| Crystal | Case | Functional | Remark | Result |
|---|---|---|---|---|
| amorphous InGaZnO₄ | O atom (neighbours Ga at 1.82 Å (which has 4 O), Ga at 1.84 Å (5 O), Zn at 2.10 Å (4 O)), melt-quench model no. 2, without defects, 1 eV smearing, energy calibration from the experimental ZnO peak position | r2SCAN with half a core hole | such values missed their lab check; a learned potential made the glass | onset of the O K-edge absorption (where the cross-section reaches 0.25 Mb) 532.70 eV; centroid of the O K-edge absorption (over 528 to 548 eV) 538.92 eV; peak energy of the O K-edge absorption (1st of 3 peaks) 535.2 eV; peak energy of the O K-edge absorption (2nd of 3 peaks) 537.8 eV; peak energy of the O K-edge absorption (3rd of 3 peaks) 539.6 eV |
| a 3-atom Ru cluster on α-cristobalite SiO2(101) with 4.9 single silanols per nm² | unreacted with the surface | r2SCAN+rVV10 | this method missed its lab check; may include a change of the surface itself; rests on an intact structure that is metastable against reacting with the surface; the flat form isn't level | energy of the heaped or upright form less the flat-lying form -0.27 eV |